Calculated properties

glassy In2O3, In atom (neighbours O at 2.06, 2.14 and 2.17 Å; H at 1.78 and 2.20 Å; nearest metal In at 3.35 Å; 1.78 Å from the defect) at an O vacancy holding two H (charge 0; as two H on metals; the missing O was bonded to 4 In; nearest metals In at 2.0 Å, In at 2.1 Å, In at 2.9 Å, In at 3.2 Å and In at 3.6 Å) by r2SCAN (remark: not checked against measurements; a learned potential made the glass; the structure isn't a minimum in HSE06; with the core hole its sign may differ) → initial-state In 1s binding-energy shift (relative to its element's mean in the defect-free film) 0.62 eV, initial-state In 1s binding-energy shift (relative to the same atom without the defect) 0.23 eV